HCO adsorbed on Ru(10$\bar{1}$5) precovered with 2,4-dimethylpentadienyl at 1.2 per nm², 1.69 nm² cell, dmpd: 2,4-dimethylpentadienyl
functional: rev-vdW-DF2
shortest C–Ru bond length between adsorbate and surface: 2.08 Å
shortest H–Ru bond length between adsorbate and surface: 1.87 Å
shortest O–Ru bond length between adsorbate and surface: 2.15 Å
internal C-H bond length of the adsorbate: 1.21 Å
internal C-O bond length of the adsorbate: 1.37 Å